Calculated properties

Rb2UCl4F2 (C2/m) by r²SCAN+U => cell volume per atom 29.4 Å³/atom
Ag₆V₂O₇ (P1) by r2SCAN => volumetric mass density 6.59 g/cc, E_hull (compound itself excluded from the hull) 40 meV/atom, cohesion energy 4.35 eV atom⁻¹
Fe₂(SO₄)₃ (ferric sulfate) (R-3) by r²SCAN+U => magnetization M 0.00 μB/atom
CeRhAs (Pnma) by r2SCAN => volumetric mass density 8.72 g/cc, cohesion energy 5.35 eV atom⁻¹
ordered In₀.₂₅Ga₀.₇₅As (I-42m) by r2SCAN => magnetization M 0.00 μB/atom
Ti₂MoB₄ (Pmmn) by r2SCAN => cell volume per atom 9.6 Å³/atom
Ba₃CoO₅ (I4/mcm) by r²SCAN+rVV10 => magnetization M 0.00 μB/atom
Sr2CrRuO6 (P-3m1) by r2SCAN => computed direct gap Eg^dir 0.64 eV
Rb₂VCl₄ (I4/mmm) by r²SCAN+U => maximum local magnetic moment 2.51 Bohr magnetons, net magnetization 0.00 T, magnetic energy difference ΔE = E_other − EFM (lowest-energy other order) -31 meV per magnetic atom
Tl2MnVCl6 (R-3) by r²SCAN+U => ΔHf -1.45 eV atom⁻¹
V₃Cr₂C₂H₄ (I4/mmm), spin polarization neglected by PBE => modulus of rigidity 126 GPa, modulus of elasticity in tension 320 GPa
layered LiRhO₂ (R-3m) by PBE => volumetric mass density 6.08 g/cc, E_hull (compound itself excluded from the hull) 9 meV/atom, cohesion energy 4.61 eV atom⁻¹
Rb₂Fe₃Te₄ (Ibam) by r²SCAN+rVV10 => volumetric mass density 5.19 g/cc, E_hull (compound itself excluded from the hull) 26 meV/atom, cohesion energy 3.47 eV atom⁻¹
simple hexagonal germanium by r2SCAN => ΔHf 0.39 eV atom⁻¹
Y₃In (P6₃/mmc) by r2SCAN => magnetization M 0.46 μB/atom
Sm₂Rh₁₅ (C2/m) by PBE (remark: 4f moments left out) => magnetization M 0.00 μB/atom
Li₄CuSeO₆ (C2/m) by r2SCAN => maximum local magnetic moment 0.63 Bohr magnetons, net magnetization 0.00 T, magnetic energy difference ΔE = E_other − EFM (lowest-energy other order) -26 meV per magnetic atom
CuHgSeBr (Pmma) by HSE06 => computed Eg 1.82 eV
CuCoO(PO₄) (C2/c) by r²SCANh => maximum local magnetic moment 2.85 Bohr magnetons, net magnetization 0.00 T
CsGaGeTe₄ (C2) by r²SCAN+rVV10 => computed direct gap Eg^dir 0.87 eV
TlInCl₄ (P2/c) by HSEsol => computed direct gap Eg^dir 3.95 eV, volumetric mass density 4.17 g/cc, E_hull (compound itself excluded from the hull) 34 meV/atom
SiAs2O6F2 (P-3) by r²SCAN+rVV10 => cell volume per atom 12.1 Å³/atom
Cs2PdF6 (P-3m1) by r²SCAN+rVV10 => volumetric mass density 5.05 g/cc, E_hull (compound itself excluded from the hull) -102 meV/atom, cohesion energy 3.66 eV atom⁻¹
HgHCl (P4/nmm) by r²SCAN+D4 => lattice energy UL 65.7 kJ mol⁻¹
KNaMg₂H₆ (P-31m) by HSE06 => magnetization M 0.00 μB/atom
Cs2Ag2ZrSe4 (C222) by HSEsol => cell volume per atom 31.0 Å³/atom
SrCaCu₂P₂ (Pnnm) by HSE06 => ΔHf -0.94 eV atom⁻¹
TlPS₃ (Immm) by PBE => magnetization M 0.00 μB/atom
LiYSiO₄ (Pnma) by HSE06 => cell volume per atom 12.0 Å³/atom
PdS₂Cl₆ (C2/m) by r²SCAN+rVV10 => ΔHf -0.40 eV atom⁻¹
KPt₂ScTe₆ (P-31m) by r²SCAN+rVV10 => computed direct gap Eg^dir 0.72 eV
Sc₂TlGa₅ (Cmmm) by r2SCAN => magnetization M 0.00 μB/atom